{"formula": "Ca₂Ga₂GeO₇", "sg": "P2₁, monoclinic", "xc": "r²SCAN+rVV10", "volume per atom [Å³ per atom]": 13}
{"formula": "ZnPbSb₂", "sg": "I4̄2d, tetragonal", "xc": "DFT-HSE06", "calculated band-gap energy [eV]": 0.0}
{"formula": "Mg₂BiN", "sg": "Cmcm, orthorhombic", "case": "neutral V_N center", "xc": "DFT-r2SCAN", "vacancy-induced change in total magnetic moment [μ_B]": 0.00}
{"formula": "CsBiMgSe₃", "sg": "P2₁/m, monoclinic", "xc": "r²SCAN+rVV10", "formation energy [eV/atom]": -1.1}